Computed values

crystal & case & functional & remark & energy of the transition state relative to the neutral site alone and HF in the gas [eV] & energy of the final state relative to the neutral site alone and HF in the gas [eV] \\
\hline
oxygen vacancy (V_O) close to the interface between amorphous SiO$_2$ and amorphous InGaZnO$_4$ & 5.9 Å into the amorphous SiO2 from interface 2, total charge 0, reaction: Si-Si + HF → Si-F + H-Si & r2SCAN+rVV10 & one path at one site in one model; may include a change elsewhere in the stack; not checked against measurements & 1.12 & -0.96 \\